DFT results

r2SCAN+rVV10 run on (111)-oriented germanium in which every top surface atom carries one H atom, etch step (*Ge)SiH2(OH) + HCl(g) → *GeH + SiH2Cl(OH)(g) (HCl breaking the last Si-Ge back bond), 1.25 nm² supercell finished: Si-Cl distance at the transition state (a bond that the reaction forms) = 2.69 Å, Ge-H distance at the transition state (a bond that the reaction forms) = 1.81 Å, scissile Cl–H bond length in the transition structure = 1.79 Å, scissile Si–Ge bond length in the transition structure = 2.74 Å, TS imag. freq. (lower limit) = 577 1/cm